Calculated properties

Formula & Symmetry & System & Theory & net magnetization [Bohr magnetons per atom] \\
\hline
Rh$_3$Si & P4/mmm & - & PBEsol & 0.2 \\
vanadium(IV) selenide & Pbca & lattice parameters set to HfSe$_2$ values & HSE06 & 0.3 \\
SrVO2 & R-3m & on the lattice of CaVO2 & r2SCAN & 0.7 \\
AgErS$_2$ & R$\bar{3}$m & - & PBEsol & 0.7 \\